Calculated properties

Within RPBE//rev-vdW-DF2, adsorbed CH2NC(CH3)NCH on the Ni-terminated (100) surface of δ-Ni2Si (axis convention b < a < c) (remark: the same calculation in rev-vdW-DF2 missed its lab check) is found to have a formation energy referenced to gas-phase CH4, NH3 and H2 of 6.99 eV.

The reaction H(surface) + HBr(g) → Br(surface) + H2(g) on Si(110) with one H on every top Si atom after H→Br exchange of 7.2 per nm² (1.25 nm² cell) was studied in rev-vdW-DF2//r2SCAN+rVV10 (remark: r2SCAN+rVV10 missed its lab check on metals; a rebuilt layer, which a real surface needn't reach), where its average reaction energy from zero to this coverage equals -0.71 eV and its average reaction energy from 4.8 per nm² to this coverage equals -0.47 eV.

The Ga vacancy complexed with a Hf atom occupying an In lattice site in InGaZnO4 (space group P2/m) (Ga and Zn ordered in rows, charge -2, on the In site with 6 O at 2.15 to 2.21 Å) was studied in r²SCAN (remark: such values missed their lab check), where its initial-state chemical shift of the oxygen 1s binding energy for one atom 3.3 Å from the centre of the defect, referenced to the perfect lattice equals -0.76 eV, its initial-state chemical shift of the oxygen 1s binding energy for one atom 3.9 Å from the centre of the defect, referenced to the perfect lattice equals -0.57 eV, its initial-state chemical shift of the oxygen 1s binding energy for one atom 4.0 Å from the centre of the defect, referenced to the perfect lattice equals -1.24 eV and its initial-state chemical shift of the oxygen 1s binding energy for one atom 5.5 Å from the centre of the defect, referenced to the perfect lattice equals -1.05 eV.

Within GGA-PBEsol, rutile TiO2 ((111) film strained 25% of the way to the lattice of IrO2, space group C2/m) (remark: not checked against measurements; its symmetry isn't settled) is found to have a calculated bandgap energy of 1.9 eV.

the elementary step RuO(C2H5)F3* + H* → RuOF3* + C2H6* on Ru(0001) was studied in optB88-vdW//rev-vdW-DF2 (remark: this method puts whole depositions too far uphill), where its reaction energy with each species adsorbed separately equals -0.02 eV.

An O atom (neighbours Zn at 1.95 Å (which has 5 O), Zn at 1.96 Å (4 O), Zn at 1.97 Å (5 O), Zn at 1.97 Å (4 O)) in amorphous ternary oxide containing indium and zinc in a mole ratio of 1 to 3 (defect-free, quenched sample 2) was studied in HSE06 ΔSCF on r2SCAN geometries (remark: not checked against measurements; a learned potential made the glass), where its core-electron binding energy shift ΔCEBE of O 1s from the O mean in the defect-free film equals 0.11 eV.

Within r²SCAN, an O atom (bonded to 2 In and 2 Zn; 3.06 Å from the defect) at an O vacancy (charge +2; the missing O was bonded to 1 In and 3 Zn; nearest metals In at 1.6 Å, Zn at 2.5 Å, Zn at 2.5 Å, Zn at 2.7 Å and Ga at 3.0 Å) in amorphous In-Ga-Zn-O (In:Ga:Zn = 1:1:4) (remark: such values missed their lab check; a learned potential made the glass) is found to have a ¹⁷O C_Q of -2.82 MHz and a η_Q of 0.16.

Within RPBE ΔSCF on r2SCAN+rVV10 geometries, a Si atom (in H7NSi3; bonded to 2 H and N, and to Co of the surface; one of 2 alike) of reacted trisilylamine (split into H7NSi3 (on Co and Si), H (on Co) and H (on Co and Si)) on (111)-oriented CoSi2 with a bare surface ending in the atomic planes Si, Co, Si (coverage 0.91 per nm²) (remark: its lab check passed, but had no case like this; other products may be lower) is found to have a Si 2p3/2 binding energy (referenced to the Fermi level, calibrated to one measured line) of 100.36 eV and a Si 2p3/2 chemical shift referenced to the substrate's own Si 2p3/2 line of 0.87 eV.